DFT results

a-SiLaZrON (19.8 at.% Si, 11.7 at.% La, 7.4 at.% Zr, 39.8 at.% O and 21.4 at.% N); r2SCAN+rVV10 (remark: a learned potential made the glass); density: 4.601 g/cm³; Young's modulus: 103 GPa; mean coordination of the cations: 5.27; mean bond length: 2.130 Å; formation energy: -2.66 eV/atom
a-SiYON (34.5 at.% Si, 5.2 at.% Y, 27.8 at.% O and 32.6 at.% N); r2SCAN+rVV10 (remark: a learned potential made the glass); density: 3.191 g/cm³; Young's modulus: 165 GPa; mean coordination of the cations: 4.31; mean bond length: 1.825 Å; formation energy: -1.99 eV/atom
amorphous Sn53In35Zn12 oxide; r2SCAN (remark: a learned potential made the glass); static dielectric constant: 14.8
a-SiCaON (30.7 at.% Si, 12.6 at.% Ca, 22.1 at.% O and 34.6 at.% N); r2SCAN+rVV10 (remark: a learned potential made the glass); density: 2.910 g/cm³; Young's modulus: 139 GPa; mean coordination of the cations: 4.65; mean bond length: 2.013 Å; formation energy: -1.94 eV/atom
amorphous aluminum zirconium lanthanum oxide (Zr/(Al+Zr+La) = 0.31, La/(Al+Zr+La) = 0.11); r2SCAN with HSE06's shift (remark: a learned potential made the glass); calculated Tauc gap: 5.46 eV; refractive index at 633 nm: 1.912
amorphous Zr74Si16Sc10 oxide; r2SCAN (remark: a learned potential made the glass); static dielectric constant: 20.5
amorphous titanium aluminum germanium oxide (Al/(Ti+Al+Ge) = 0.25, Ge/(Ti+Al+Ge) = 0.15); r2SCAN+rVV10 (remark: a learned potential made the glass); density: 3.904 g/cm³; Young's modulus: 128 GPa; mean coordination of the cations: 5.30; mean bond length: 1.896 Å; formation energy: -3.02 eV/atom
a-Se-Ag-Ga (11 at.% Ag and 11 at.% Ga, balance Se); r2SCAN+rVV10 (remark: a learned potential made the glass); density: 4.966 g/cm³; Young's modulus: 20.9 GPa; mean bond length: 2.496 Å; formation energy: -0.106 eV/atom